Calculations on rhombohedral BiFeO3 (space group R3m, No. 160) with LAK yield a magnetic moment of 0.99 Bohr magnetons per atom. In the lab, BiFeO3 (perovskite) shows a saturation moment per atom of 0.01 μB (in a saturating field, 5 K, weak ferromagnetism of canted antiferromagnet, epitaxial film, SQUID magnetometry).
Calculations on tetragonal ordered Sn0.0625Ge0.0625Si0.875 (space group P-42m, No. 111) (-3% uniaxial strain along [100]) with PET-MAD-S 1.6 (machine-learned potential) yield a volume per atom of 20.9 Å³ per atom.
With AM05, we obtain for tetragonal Mo2Nb (space group I4/mmm, No. 139) a density of states within about 0.2 eV of the Fermi energy of 0.478 states/eV per atom and an average band velocity magnitude at EF of 7.662 10⁵ m/s.
Calculations on hexagonal B6N5P (space group P-62m, No. 189) (at 1.5 GPa) with HSE06@PBE yield a theoretical VBM–CBM gap of 1.64 eV.